We ran RPA, on RPBE's structures on the (100) surface of Ta4In (C2/m) (sites: 1) and found that its adsorption energy ΔE_ads of H at the random-phase approximation (RPA) level is -1.01 eV.